Computed values

rhombohedral Ba2PdCu [R3m, rhombohedral] by DFT (r2SCAN) -> lowest zone-center optical phonon frequency (negative if imaginary) 50.90 1/cm
monoclinic ordered SiS0.5Se1.5 [C2, monoclinic] by PBEsol0 -> calculated Eg (direct) 4.085 eV